Simulation summary

Formula; System; Method; Intensity-weighted harmonic frequency ΣI_iω_i/ΣI_i [cm-1]; Anharmonic wavenumber estimated from a Morse potential [cm-1]; Harmonic freq. (deuterated, H → D) [cm-1]
Si(100)-(2×1):H,NH2 (one of each per dimer, NH2 at the same end of every dimer in a row); band of the antisymmetric N-H stretch of NH2 bonded to Si (4 modes per cell) at the reacting site before the step N-H* + HfCl4 → N-HfCl3* + HCl, 1.2 nm² cell; r2SCAN+rVV10; 3568; 3409; 2629